Formula; Symmetry; Theory; Bulk modulus K [GPa]
Ca4GaP; #123; PET-MAD-S 1.6 (machine-learned potential); 35
RbLi2AsBr6; R-3; PET-OMat-S (machine-learned potential); 12